Calculated properties

Q: What does r2SCAN give for FePdP (Pnma)?
A: The formation energy is -0.37 eV/atom.

Q: What does r2SCAN give for orthorhombic Na4MgGa10Ge(N3)4N12 (No. 36)?
A: The formation energy is -0.42 eV/atom.

Q: What does r2SCAN give for Sn2SbSe (P4/mmm)?
A: The formation energy is -0.17 eV/atom.

Q: What does r2SCAN give for pyrite-type GeN2 (No. 205)?
A: The formation energy is 0.20 eV/atom.

Q: What does r2SCAN give for cubic PtCu6Au (No. 225)?
A: The formation energy is -0.11 eV/atom.

Q: What does r2SCAN give for trigonal BiSiBO5 (No. 144)?
A: The formation energy is -2.35 eV/atom.

Task: estimate the r2SCAN result for monoclinic TaOBr3 (No. 11).
Answer: formation energy -1.66 eV/atom

Task: estimate the HSE06 result for orthorhombic Cs3CuSiTe4 (No. 19).
Answer: formation energy -0.79 eV/atom

Q: What does r2SCAN give for tetragonal Fe5Ni4Al (No. 83)?
A: The formation energy is -0.14 eV/atom.

Task: estimate the HSE06 result for tetragonal Rh2HgZnIn4 (No. 84).
Answer: formation energy -0.45 eV/atom

Task: estimate the r2SCAN+rVV10 result for orthorhombic Tb3HfS6 (No. 58).
Answer: formation energy -2.29 eV/atom

When CoSb3 (Im-3) is measured, the formation enthalpy is -15 kcal/mol (298 K).
Q: What does r2SCAN give for cubic CoSb3 (No. 204)?
A: The formation energy is -0.14 eV/atom.

Q: What does r2SCAN+rVV10 give for orthorhombic Mg3BiSb5 (No. 24)?
A: The formation energy is -0.22 eV/atom.

Q: What does HSE06 give for rhombohedral Cu3Au3Ta2Te8 (No. 160)?
A: The formation energy is -0.36 eV/atom.

Q: What does r2SCAN give for tetragonal Sr3LaO4 (No. 123)?
A: The formation energy is -2.96 eV/atom.

Q: What does r2SCAN give for monoclinic ordered FeGa2.5Al0.5 (No. 4)?
A: The formation energy is -0.13 eV/atom.

Q: What does HSE06+D3 give for orthorhombic AgBiO2 (No. 29)?
A: The formation energy is -0.68 eV/atom.

Q: What does r2SCAN+U give for cubic Zn3Ni13O16 (No. 229)?
A: The formation energy is -1.30 eV/atom.

Experiment gives HfO2 (monoclinic, P21/c) a formation enthalpy of -1144.7 kJ/mol, or -3.9547 eV/atom (298 K).
Task: estimate the r2SCAN result for monoclinic HfO2 (No. 12).
Answer: formation energy -3.72 eV/atom

Task: estimate the r2SCAN result for tetragonal K6Ca4Mn10Sn3Sb7 (No. 99).
Answer: formation energy -0.55 eV/atom

Task: estimate the r2SCAN result for monoclinic BeB2O4 (No. 7).
Answer: formation energy -2.67 eV/atom

Q: What does HSE06+D3 give for monoclinic CdTiSiO5 (No. 15)?
A: The formation energy is -2.61 eV/atom.

Q: What does r2SCAN give for triclinic Li2HoYMg2W2N8 (No. 1)?
A: The formation energy is -1.19 eV/atom.

Q: What does optB86b-vdW give for trigonal Ba15O14 (No. 164)?
A: The formation energy is -2.65 eV/atom.